{"compound": "an isolated pair of neutral K and Xe atoms", "system": "lowest electronic state found, relative to the separate atoms", "method": "scalar-relativistic r2SCAN", "remark": "not checked against measurements", "pair potential V(r) at r = 1.2 Å [eV]": 97.28, "pair potential V(r) at r = 1.3 Å [eV]": 70.00, "pair potential V(r) at r = 1.4 Å [eV]": 51.51, "pair potential V(r) at r = 1.5 Å [eV]": 38.18, "pair potential V(r) at r = 1.6 Å [eV]": 28.45, "pair potential V(r) at r = 1.8 Å [eV]": 15.85}
{"compound": "Cl in place of one N atom in the top plane of the TiN(100) surface", "system": "Cl relaxes off the site", "method": "RPBE on rescaled rev-vdW-DF2 geometries", "remark": "the same calculation in rev-vdW-DF2 missed its lab check on pure metals; run without spin, though it may be magnetic", "substitution energy (Cl taken from gaseous HCl minus ½ H2, N returned to gaseous NH3 minus 3/2 H2) [eV]": -0.32, "impurity segregation energy, E(this site) − E(same site type 4.3 Å deep) [eV]": -4.73}
{"compound": "bimolecular oxidative-addition reaction between MoI4(g) and HCl(g) producing MoHClI4(g)", "method": "transition-state theory with Eckart tunneling on ωB97M-V//ωB97X-D3(BJ)", "remark": "this method missed its lab check on rates; needs a change of spin, so may be far slower; may be far slower at low pressure; a path in another spin may be far faster", "common logarithm of the limiting high-pressure second-order rate constant in cm³/(molecule·s) at 100 °C via the singlet pathway": -34.6, "common logarithm of the limiting high-pressure second-order rate constant in cm³/(molecule·s) at 200 °C via the singlet pathway": -30.1, "common logarithm of the limiting high-pressure second-order rate constant in cm³/(molecule·s) at 300 °C via the singlet pathway": -27.0, "common logarithm of the limiting high-pressure second-order rate constant in cm³/(molecule·s) at 400 °C via the singlet pathway": -24.9}
{"compound": "gas-phase reaction e + AuH → H⁺ + Au + 2e", "method": "CCSD(T)//ωB97X-D3(BJ)", "remark": "not checked against measurements", "thermochemical threshold at 0 K [eV]": 16.70}
{"compound": "amorphous In-Ga oxide (In:Ga = 1:1)", "system": "O atom (bonded to 2 In and 1 Ga; 3.09 Å from the defect) at an O vacancy holding one H (charge -1; as H on metal; the missing O was bonded to 2 In and 1 Ga; nearest metals Ga at 1.7 Å, In at 2.3 Å, In at 2.4 Å, Ga at 3.1 Å and In at 3.2 Å)", "method": "r²SCAN", "remark": "such values missed their lab check; a learned potential made the glass; metals trap two of the electrons, and in HSE06 such forms are almost never as stable as charge +1", "¹⁷O NMR quadrupolar coupling parameter C_Q [MHz]": 4.97, "η (EFG)": 0.12}
{"compound": "an isolated pair of neutral Rb and Ta atoms", "system": "lowest electronic state found, head-on collision, by centre-of-mass energy", "method": "scalar-relativistic ωB97M-V", "remark": "not checked against measurements", "minimum approach distance at an energy of 300 eV [Å]": 0.935, "minimum approach distance at an energy of 1000 eV [Å]": 0.688, "minimum approach distance at an energy of 3000 eV [Å]": 0.508}
{"compound": "the gas-phase dissociation TeCl(SH)⁺ → TeCl + SH⁺", "method": "ωB97M-V//ωB97X-D3(BJ)", "remark": "not checked against measurements", "reaction energy for dissociation at 0 K [eV]": 3.97}
{"compound": "initially clean Al(100) after adsorption of 0.8 H atoms per nm²", "system": "1.27 nm² cell", "method": "rev-vdW-DF2//r2SCAN+rVV10", "remark": "r2SCAN+rVV10 missed its lab check on level shifts", "Φ [eV]": 4.43, "ΔWF vs. unmodified surface [eV]": -0.01}
{"compound": "Si(110) with a single hydrogen atom chemisorbed on each first-layer silicon atom", "system": "etch step (*Si)(*SiH)SiF2 + HF(g) + NH3(g) → (*Si)SiF3 + *SiH2 + NH3(g) (HF breaking the Si-Si chain bond, with NH3 as the proton's relay; once the site has reacted with 1 HF), 1.25 nm² cell", "method": "r2SCAN+rVV10", "zero-point correction to the activation barrier (from an intermediate) [eV]": -0.15, "ZPE correction to ETS (referenced to the separated reactants) [eV]": 0.08, "ΔZPE for co-adsorption of both molecules prior to reaction [eV]": 0.16, "change in zero-point energy from isolated reactants to isolated products [eV]": 0.05}
{"compound": "interstitial Ca in OSG (SiCOH) (a quarter of bridging linkages CH2)", "system": "charge +2, Fermi level at mid-gap, mean over cells' lowest sites", "method": "r2SCAN+rVV10 on r2SCAN geometries", "remark": "not checked against measurements; the glass is a bond-switching model", "solution energy with respect to elemental bulk Ca [eV]": -0.96, "incorporation energy relative to an isolated Ca atom [eV]": -3.20}
{"compound": "Σ75 (7-51)[11-2] symmetric tilt grain boundary in rock-salt TaC", "method": "RPBE", "remark": "not checked against measurements; a lower structure may exist; may depend on the cell's size", "excess energy of the grain boundary per unit area [J/m2]": 2.149}
{"compound": "first-formed intermediate of the etch step in which aqueous NH2O⁻ breaks the Si-N linkage of the silicon nitride model compound Si(NH2)3-NH2", "system": "3 further explicit waters, etchant at 1 mol/L, associative path; at this point: adduct", "method": "B3LYP-D4/C-PCM", "Si–N(leaving group) distance [Å]": 1.788, "new-bond length d(Si–O) [Å]": 1.843, "entering group–reaction centre–leaving group bond angle [degrees]": 85}